First-principles data

When a Sc₅Si₃/Si(100) stack, with segregated Sb is calculated with r2SCAN with HSE06 band edges (remark: this method failed its lab check), the ΦBn is 0.22 eV and the ΦBp is 0.89 eV. When PtGa2 on InGaP2(001) is calculated with r2SCAN with HSE06 band edges (remark: this method failed a lab check: a barrier's change between two contacts on one III–V crystal; this method failed a lab check: a barrier's change between two nitrides or other such compounds on Si or Ge), the ΦBn is 1.04 eV and the ΦBp is 0.69 eV. When TiN(001) bonded to Mo-ended Mo₃Si(110) (A15 structure) is calculated with r2SCAN+rVV10, the reversible work per unit area to separate the interface into two free surfaces is 2.67 J/m², the Wad (capped at 2γ_metal) is 2.67 J/m² and the equilibrium interface separation deq is 2.03 Å. We ran r2SCAN with HSE06 band edges on a Nb/ZnSe(110) stack (remark: this method failed a lab check: a barrier's change between two contacts on one III–V crystal; this method failed a lab check: a barrier's change between two nitrides or other such compounds on Si or Ge) and found that its ΦBn is 0.70 eV and its ΦBp is 1.59 eV.